Computed values

Hf2TeSe (space group Imma)
functional: rev-vdW-DF2
remark: doubtful: it includes the strain energy of another functional's geometry
ΔH$_{mix}$ relative to HfTe (P4/nmm) and HfSe (P4/nmm): 22.75 meV/atom